{"compound": "C16H20Mo6N6NiO22", "space_group": "P-1", "method": "r²SCAN+rVV10", "magnetisation [T]": 0.032}
{"compound": "Cs2NaFe(CN)6", "space_group": "P21/c", "method": "r²SCAN", "magnetisation [T]": 0.037}
{"compound": "Ba4CdRu3O12", "space_group": "C2/m", "method": "r²SCAN", "magnetisation [T]": 0.080}
{"compound": "Li2CrVSe4", "space_group": "P2/m", "method": "r²SCAN", "magnetisation [T]": 0.39, "spin polarisation at Fermi level [%]": 100}
{"compound": "VCr14Mn", "space_group": "Cmmm", "method": "r²SCAN", "magnetisation [T]": 0.006, "spin polarisation at Fermi level [%]": 47}
{"compound": "YMnCrO6", "space_group": "P-31c", "method": "r²SCAN+U", "magnetisation [T]": 0.46}
{"compound": "K2CrS3", "space_group": "C2/c", "method": "r²SCAN+rVV10", "magnetisation [T]": 0.16}
{"compound": "BaZnTiF7", "space_group": "P21/c", "method": "r²SCAN+U", "magnetisation [T]": 0.087}